Computed values

formula; symmetry; case; method; remark; result
Sc2O; P63mc; -; SevenNet-l3i5 (machine-learned potential); -; formation energy -1.88 eV per atom
Pt2Co9Fe; P3m1; +3% isotropic strain within the (11-20) plane; r²SCAN; -; net magnetic moment μ 1.68 Bohr magnetons per atom
GaAuCu2Se4; I-42m; -; PET-MAD-S 1.6 (machine-learned potential); -; K0 68 GPa
Y3GeC; Pm-3m; constrained to the Y3SnC lattice; HSE06; -; density of electronic states g(E) within roughly 0.2 eV on either side of the Fermi level 0.370 states/eV per atom
SnInCu2Ag2Sc2; P-4m2; -; vdW-DF3-opt1; -; formation energy -0.34 eV per atom
In7AsSb6; I-4m2; -; PBEsol; -; V/N 33.7 Å3/atom
Zn2Co2La3; C2/m; -; PET-OMat-S (machine-learned potential); -; K0 49 GPa
AuNi6Rh; P4/mmm; -; r²SCAN; -; "density of electronic states g(E) within roughly 0.2 eV on either side of the Fermi level 1.093 states/eV per atom; degree of spin polarisation around EF -72.36 %; maximum local spin moment 0.931 Bohr magnetons"
RuCoIrTi; F-43m; -; PBEsol; -; net magnetic moment μ 0.71 Bohr magnetons per atom
TiMo3V2N6; P3m1; -; PBEsol+DMFT; -; "maximum long-time d-shell magnetic moment in the paramagnetic phase 0.479 Bohr magnetons; largest instantaneous d-electron local moment 1.782 Bohr magnetons; quasiparticle mass renormalization 1.371"
AgCoW2; Pmm2; -; PBEsol; -; formation energy 0.45 eV per atom
Ni2Rh4Ti2B; I4/mmm; -; BEEF-vdW; -; density of electronic states g(E) within roughly 0.2 eV on either side of the Fermi level 0.683 states/eV per atom
Cd2SiGeP3Bi; P1; -; PBEsol; -; formation energy -0.02 eV per atom
NbIr4Al; F-43m; -; MS-PBEl; -; V/N 15.6 Å3/atom
MoRu4Nb; C2/m; -; PBEsol; -; K0 282 GPa
Ge2HfSiO8; Pmmm; -; MACE-MPA-0+D3(BJ) (machine-learned potential); -; formation energy -2.51 eV per atom
RbAgSiH6; P312; -; rMS-RPBEl; -; me* 0.40 mₑ
ordered PtS0.2Se1.6Te0.2; P3m1; +2.25% isotropic strain within the (0001) plane; r2SCAN+D3(BJ); -; out-of-plane strain ε⊥ for the (0001) orientation -5.232 %
Sn2ZnY; P4/nmm; under uniaxial strain of +3.6% in the [100] direction, other dimensions fixed; PBEsol; -; "density of electronic states g(E) within roughly 0.2 eV on either side of the Fermi level 0.421 states/eV per atom; strain energy per atom 10.15 meV per atom; stress along the uniaxial loading direction (positive for tension) 3.954 GPa"
In2CrSe2S2; Imma; antiferromagnetic order between adjacent (110) planes; HSE06; doubtful: it includes the strain energy of another functional's geometry; ΔE vs. ferromagnetic start 18.38 meV per Cr atom
NiAs-type NbS; -; under uniaxial strain of -2.25% in the [11-20] direction, other dimensions fixed; PBEsol; -; "density of electronic states g(E) within roughly 0.2 eV on either side of the Fermi level 0.641 states/eV per atom; average band velocity magnitude at EF 5.331 10⁵ m/s; strain energy per atom 6.297 meV per atom; stress along the uniaxial loading direction (positive for tension) -6.256 GPa"
C2H6N10S2; P-1; -; rVV10; -; "harmonic mean of the directional hole effective masses 1.533 mₑ; VRH shear modulus G 8.30 GPa; modulus of elasticity (Hill average) 22.37 GPa; Poisson's ratio from the Hill-averaged bulk and shear moduli 0.347"
GaMo; Pm-3m; -; vdW-DF-C09; doubtful: it includes the strain energy of another functional's geometry; total-energy difference E − E_I41/amd 1.17 meV per atom
ScCsS2; R-3m; -; LDA; -; computed minimum direct energy gap 2.190 eV